monoclinic PuNa2K3O6 (C2/m) was studied in r2SCAN, where its magnetisation equals 0.063 T.
Within r2SCAN, Zr2VMn3 (R-3m) is found to have a magnetisation of 0.48 T and a spin polarisation at Fermi level of -2 %.
orthorhombic Rh2Y5Te2 (Cmce) was studied in r2SCAN+rVV10, where its magnetisation equals 0.050 T and its spin polarisation at Fermi level equals 18 %.
Within r2SCAN+U, monoclinic Ta2FeMg2O8 (C2/c) is found to have a magnetisation of 0.32 T.
Within r2SCAN, Sc3Ti3In2 (Pm) is found to have a magnetisation of 0.48 T and a spin polarisation at Fermi level of 70 %.
triclinic MnTl2NaBr6 (P-1) was studied in r2SCAN+U+rVV10, where its magnetisation equals 0.16 T.
Within r2SCAN+rVV10, monoclinic PuNaKSe3 (P21/m) is found to have a magnetisation of 0.28 T.
tetragonal Zn4AgLa5 (P4/mmm) was studied in r2SCAN, where its magnetisation equals 0.007 T and its spin polarisation at Fermi level equals 4 %.
monoclinic Co3ScP2 (C2/m) was studied in r2SCAN, where its magnetisation equals 0.015 T and its spin polarisation at Fermi level equals 9 %.
Within r2SCAN+U+rVV10, tetragonal CrIn2Cl4 (I4/mmm) is found to have a magnetisation of 0.25 T and a spin polarisation at Fermi level of 100 %.
monoclinic VTl2RbF6 (P21/c) was studied in r2SCAN+U, where its magnetisation equals 0.12 T.
orthorhombic IrRuCo (Imm2) was studied in r2SCAN, where its magnetisation equals 0.42 T and its spin polarisation at Fermi level equals -22 %.
monoclinic Sc4CSe (C2/c) was studied in r2SCAN, where its magnetisation equals 0.026 T and its spin polarisation at Fermi level equals 3 %.
Within r2SCAN+rVV10, monoclinic PuPa2Rb3Te6 (C2/m) is found to have a magnetisation of 0.23 T and a spin polarisation at Fermi level of 100 %.
Within r2SCAN+U, Ba4SrFe3O12 (Im-3m) is found to have a magnetisation of 0.47 T and a spin polarisation at Fermi level of -53 %.
triclinic CeKRb2Cl8 (P-1) was studied in r2SCAN+rVV10, where its magnetisation equals 0.032 T.
tetragonal Ni12FeSb3 (P4/mmm) was studied in r2SCAN, where its magnetisation equals 0.36 T and its spin polarisation at Fermi level equals -15 %.
CsSrNpCl6 (P-31c) was studied in r2SCAN+rVV10, where its magnetisation equals 0.14 T.
trigonal UHgSrBr6 (P-31c) was studied in r2SCAN+rVV10, where its magnetisation equals 0.065 T.
monoclinic Mn8Ca7SrO23 (Pm) was studied in r2SCAN+U, where its magnetisation equals 0.71 T and its spin polarisation at Fermi level equals 100 %.
Within r2SCAN, tetragonal RuFeMn2 (P4mm) is found to have a magnetisation of 0.71 T and a spin polarisation at Fermi level of -53 %.
Within r2SCAN, Y2Ni9In (Cmmm) is found to have a magnetisation of 0.13 T and a spin polarisation at Fermi level of -45 %.
cubic MoEuBa2O6 (Fm-3m) was studied in r2SCAN, where its magnetisation equals 0.53 T and its spin polarisation at Fermi level equals 100 %.
orthorhombic PdFe2Zr6 (Immm) was studied in r2SCAN, where its magnetisation equals 0.044 T and its spin polarisation at Fermi level equals -9 %.